Calculated properties

[collision-limit rate theory on PBE0-D3(BJ)//ωB97X-D3(BJ)] gas-phase reaction ScBr3 + CH3CH2OH → Sc(CH3CH2O)Br2 + HBr (remark: the same calculation in ωB97M-V missed its lab check on rates; no saddle was found, and the real rate may be far lower; the pair may be trapped as a complex): log10 of an upper bound on the rate constant in cm³ molecule⁻¹ s⁻¹ (100 °C, high-pressure limit) = -11.3, log10 of an upper bound on the rate constant in cm³ molecule⁻¹ s⁻¹ (200 °C, high-pressure limit) = -11.0, log10 of an upper bound on the rate constant in cm³ molecule⁻¹ s⁻¹ (300 °C, high-pressure limit) = -10.8, log10 of an upper bound on the rate constant in cm³ molecule⁻¹ s⁻¹ (400 °C, high-pressure limit) = -10.7
[collision-limit rate theory on PW6B95-D3(BJ)//ωB97X-D3(BJ)] gas-phase reaction HfH3(CH3O) + H2 → HfH4 + CH3OH (remark: the same calculation in ωB97M-V missed its lab check on rates; no saddle was found, and the real rate may be far lower): log10 of an upper bound on the rate constant in cm³ molecule⁻¹ s⁻¹ (100 °C, high-pressure limit) = -38.9, log10 of an upper bound on the rate constant in cm³ molecule⁻¹ s⁻¹ (200 °C, high-pressure limit) = -32.3, log10 of an upper bound on the rate constant in cm³ molecule⁻¹ s⁻¹ (300 °C, high-pressure limit) = -28.1, log10 of an upper bound on the rate constant in cm³ molecule⁻¹ s⁻¹ (400 °C, high-pressure limit) = -25.1